Computed values

Formula, Symmetry, System, Functional, Remark, Result
LuOBiS2, "P4/nmm, no. 129", "atomically thin sheet, 1 monolayer", r2SCAN+D3(BJ), -, electron affinity χ 3.90 eV
ScTaO4, "Pc, no. 7", -, MACE-MPA-0+D3(BJ) (machine-learned potential), -, G_H 69.53 GPa; E_VRH 181.4 GPa
ordered YSc1.5In0.5N3, "C2/m, no. 12", -, r2SCAN, -, formation energy per atom -1.73 eV/atom
rammelsbergite (NiAs2), "Pnnm, no. 58", "(010) slab, film thickness 14.4 Å", PBEsol, -, density of electronic states g(E) within roughly 0.2 eV on either side of the Fermi level 0.443 states/eV per atom
Ge4Si3C(11-20) surface, "R3m, no. 160", film thickness 7.5 Å, r2SCAN, -, electron affinity χ 4.78 eV
InAlAsP, P3m1, "Sn substituting for As, 1 in 9", r2SCAN, -, "cell parameter a 4.099 Å; cell length c 6.767 Å; doped-site bond distance d_avg, averaged over the 4 nearest neighbours 2.662 Å; volume change per atom 1.535 %"
θ-Al2O3, C2/m, "(001) surface, 10.9 Å film", PBE+D3, -, ionization energy 6.70 eV
WSeTe, "R3m, no. 160", "atomically thin sheet, 3 monolayers", PBE0@PBE, "doubtful: the step to a band edge, which was taken from another method's bands, may not hold here", calculated band gap 1.26 eV
GeBi2S2Te2, -, "Br substituting for S (6-fold site) in a sheet, 1 in 8", HSE03, "doubtful: the step to a band edge, which was taken from another method's bands, may not hold here", calculated highest occupied to lowest unoccupied eigenvalue gap 0.000 eV
ordered MoSe0.5S0.5Te, -, atomically thin sheet, PBEsol, -, calculated band gap 1.27 eV
Sc2GaN3, "P-3m1, no. 164", "Cd_Ga, sublattice concentration 1/4", LDA, doubtful: it includes the strain energy of another functional's geometry, ΔE_sub 2.99 eV
ordered CaMg0.5Cd0.5Si2O6, "C2, no. 5", -, PET-OMat-S (machine-learned potential), -, ΔE_mix vs. C2/c CaMgSi2O6 and C2/c CaCdSi2O6 6.568 meV per atom
InGa2P3(110) surface, "Cmc21, no. 36", film thickness 11.6 Å, LDA, -, ionization energy 5.51 eV
NaBiTe2(11-20) surface, "R-3m, no. 166", film thickness 9.0 Å, HSE06@PBE, -, electron affinity χ 3.51 eV
PtNi2, I4/mmm, -, PBEsol, -, cell parameter a 2.643 Å; cell length c 10.37 Å; ρ 14.32 g/cm^3; mean distance to the closest neighbouring atom 2.491 Å; separation of the closest pair of atoms 2.435 Å
ordered InP0.125Sb0.875, "P1, no. 1", "neutral P_i, 32 atoms/cell", PBE, -, calculated highest occupied to lowest unoccupied eigenvalue gap 0.000 eV
ordered Ga0.2Al0.8As0.2Sb0.8, "P1, no. 1", "Zn_Al (site 1 of 4), sublattice concentration 1/12", r2SCAN, -, "cell parameter a 4.271 Å; b lattice parameter 6.075 Å; cell length c 11.36 Å; doped-site bond distance d_avg, averaged over the 4 nearest neighbours 2.582 Å; volume change per atom -0.372 %"
ordered GaP0.5As0.5(100) surface, "P-4m2, no. 115", film thickness 13.7 Å, PBEsol, -, mean distance to the closest neighbouring atom 2.378 Å; z_max − z_min of the slab's atomic positions 12.39 Å; separation of the closest pair of atoms 2.324 Å
Ti2InC MAX phase, -, -, LDA, -, density of electronic states g(E) within roughly 0.4 eV on either side of the Fermi level 0.354 states/eV per atom
β-CsCl(110) surface, -, film thickness 12.5 Å, PBE, -, surface energy σ 0.18 J/m2
GeSi13, R3m, "neutral Si vacancy (site 10 of 13), 42-atom cell, Si-rich", r2SCAN, doubtful: it includes the strain energy of another functional's geometry, formation energy E_f 3.98 eV
Y3InP4, "Pm-3m, no. 221", "neutral Y_In, 32 atoms/cell", PBEsol, -, density of electronic states g(E) within roughly 0.4 eV on either side of the Fermi level 0.168 states/eV per atom
RuCo4(001) surface, "C2/m, no. 12", film thickness 5.3 Å, PBEsol, -, density of electronic states g(E) within roughly 0.2 eV on either side of the Fermi level 1.552 states/eV per atom; DOS spin polarization near E_F -21.73 %; max. atomic spin moment m_s 1.550 μB
Ta2NbN3, "P-6, no. 174", -, PBE, -, density of electronic states g(E) within roughly 0.4 eV on either side of the Fermi level 0.121 states/eV per atom